DFT results

AM05 predicts that Sr2PdPtAg2Ge4 (No. 21) (remark: doubtful: it includes the strain energy of another functional's geometry) has a formation energy of -0.52 eV per atom. DFT-HSE06 gives Ca2MgN2 (No. 12) ((001) plane strained biaxially by +1%) a lattice constant a of 11.59 Å, a lattice constant b of 4.863 Å, a lattice constant c of 7.377 Å, a density of 2.479 g/cm³, a mean distance to the nearest neighbour of 2.167 Å and a shortest distance from Ca to its first shell of neighbours of 2.337 Å. DFT (LDA) gives Rh3Au (No. 221) a density of states within about 0.4 eV of the Fermi level of 1.658 states/eV per atom, a highest zone-centre vibration of the computed cell of 222.7 cm⁻¹, a largest spin moment on one atom of 0.000 μB and an energy of mixing from Au and Rh in the Fm-3m structure of 220.5 meV/atom. DFT-r2SCAN predicts that MgCdS2 (R3m) (+1.5% biaxial strain in the (0001) plane) has a strain normal to the (0001) plane of -1.244 %. PET-OMat-S (machine-learned potential) predicts that Cs2HgGeS4 (No. 5) has a lowest optical phonon at the zone centre (negative if imaginary) of 31.18 cm⁻¹. SevenNet-l3i5 (machine-learned potential) predicts that MgCd4ZnO6 (No. 6) has a bulk modulus of 80 GPa. DFT (LDA) predicts that Cs2Cd2SnTe4 (No. 12) has a calculated band gap of 0.84 eV. rVV10 predicts that Al2S2IBr (Cm) (remark: doubtful) has an electron effective mass of 0.53 electron masses. DFT-HSE06 predicts that epsilon-Fe2N-type V2C has a density of states within about 0.2 eV of the Fermi level of 0.330 states/eV per atom. SevenNet-0+D3(BJ) (machine-learned potential) predicts that Sn2S3Te (No. 164) (+1% biaxial (0001) strain at constant perpendicular cell length) (remark: without LO-TO splitting) has a highest zone-center phonon of 257 cm⁻¹. HSE03 predicts that RbCs4AuP2 (R-3m) has an electron effective mass of 0.25 electron masses. DFT-r2SCAN predicts that Lu2S2Te (No. 164) (cell parameters taken from La2S2Te) has a mean distance to the nearest neighbour of 2.904 Å and a mean distance from the Lu site to its 4 nearest neighbours of 2.794 Å.